{"compound": "amorphous mixed oxide of indium, gallium and zinc in the atomic proportions 2:1:3", "system": "O atom (bonded to 2 In and 1 Zn; 3.54 Å from the defect) at an O vacancy (charge 0; the missing O was bonded to 1 In, 2 Ga and 1 Zn; nearest metals Ga at 1.5 Å, In at 1.9 Å, Zn at 2.0 Å, Ga at 2.4 Å and In at 3.2 Å)", "method": "DFT (r2SCAN)", "remark": "such values missed their lab check; a learned potential made the glass", "C_Q(¹⁷O) [MHz]": -4.30, "EFG asymmetry parameter η": 0.85}
{"compound": "amorphous In-Zn oxide (In:Zn = 1:2)", "system": "O atom (bonded to 2 In and 2 Zn; 3.81 Å from the defect) at interstitial H (charge +1; as a hydroxyl; nearest metals Zn at 2.4 Å, Zn at 2.6 Å, Zn at 2.6 Å, In at 2.7 Å and In at 2.8 Å)", "method": "LAK on r2SCAN geometries", "remark": "such values missed their lab check; a learned potential made the glass", "C_Q(¹⁷O) [MHz]": 2.04}
{"compound": "amorphous InGaO_x (In/Ga = 1/1)", "system": "O atom (bonded to 2 In and 1 Ga; to 2 In and 2 Ga without the defect; 3.36 Å from the defect) at interstitial H (charge -1; as a hydroxyl; nearest metals Ga at 2.4 Å, Ga at 2.5 Å, Ga at 2.5 Å, Ga at 2.8 Å and In at 2.9 Å)", "method": "HSE06 on r2SCAN geometries", "remark": "such values missed their lab check; a learned potential made the glass; it may ionize in a larger cell; metals trap two of the electrons, and in HSE06 such forms are almost never as stable as charge +1; includes a lasting rearrangement of the glass", "C_Q(¹⁷O) [MHz]": 4.00}
{"compound": "amorphous InGaZnO4 of low density (5.53 g/cm³)", "system": "O atom (bonded to 2 In and 2 Zn; 3.59 Å from the defect) at interstitial H (charge +1; as a hydroxyl; nearest metals Zn at 2.3 Å, Ga at 2.5 Å, In at 2.6 Å, Zn at 2.8 Å and In at 2.9 Å)", "method": "LAK on r2SCAN geometries", "remark": "such values missed their lab check; a learned potential made the glass", "C_Q(¹⁷O) [MHz]": 3.39}
{"compound": "amorphous In-Ga-Zn oxide (In:Ga:Zn = 5:1:3)", "system": "O atom (bonded to 4 In; 3.39 Å from the defect) at interstitial H (charge +1; as a hydroxyl; nearest metals Zn at 2.4 Å, In at 2.7 Å, Ga at 2.8 Å, In at 2.8 Å and Zn at 3.0 Å)", "method": "DFT (r2SCAN)", "remark": "such values missed their lab check; a learned potential made the glass; the sign means little, as η is near 1", "C_Q(¹⁷O) [MHz]": -2.61, "EFG asymmetry parameter η": 0.95}
{"compound": "amorphous mixed oxide of indium, gallium and zinc in the atomic proportions 5:1:6", "system": "O atom (bonded to 2 In and 2 Zn at 1.98 to 2.17 Å), defect-free, quenched sample 3", "method": "DFT (r2SCAN)", "remark": "such values missed their lab check; a learned potential made the glass", "C_Q(¹⁷O) [MHz]": -2.16, "EFG asymmetry parameter η": 0.25}
{"compound": "amorphous mixed oxide of indium, gallium and zinc in the atomic proportions 2:1:1", "system": "O atom (bonded to 1 In and 2 Ga at 1.80 to 2.27 Å), defect-free, quenched sample 5", "method": "r2SCAN with semicore states", "remark": "such values missed their lab check; a learned potential made the glass; the sign means little, as η is near 1", "C_Q(¹⁷O) [MHz]": 3.63}
{"compound": "amorphous mixed oxide of indium, gallium and zinc in the atomic proportions 3:1:2", "system": "O atom (bonded to 3 In; to 3 In and 1 Zn without the defect; 2.51 Å from the defect) at an O vacancy (charge 0; the missing O was bonded to 2 In and 1 Ga; nearest metals Ga at 1.5 Å, In at 1.8 Å, In at 2.5 Å, Ga at 3.4 Å and Zn at 3.5 Å)", "method": "HSE06 on r2SCAN geometries", "remark": "such values missed their lab check; a learned potential made the glass", "C_Q(¹⁷O) [MHz]": 3.68}